Calculated properties

transition-state theory on ωB97M-V//r2SCAN+rVV10 gives the reaction [C4H9S]* + Y(MeCp)3 → MeCp* + [C4H9S]Y(MeCp)2 (Y(MeCp)3 = tris(methylcyclopentadienyl)yttrium) at a full inhibitor layer of butanethiol (bound by BuSH + OH* → C4H9S* + H2O; 3.3 per nm²), less one molecule per cell, on amorphous HfO$_{2}$ surface bearing 6.7 OH groups per nm² (10 Pa gas pressure, 1.19 nm² cell) (remark: not checked against measurements; from a constrained structure, not a true saddle; one patch of a glass that a learned potential made; the constraint may raise the top; the products lie above the transition state; the separated products may be too high; with estimated vibrations) a log10 of the net rate per site in s⁻¹, ignoring competing reactions (150 °C) of -21.2, a log10 of the net rate per site in s⁻¹, ignoring competing reactions (250 °C) of -13.4 and a log10 of the net rate per site in s⁻¹, ignoring competing reactions (350 °C) of -10.2.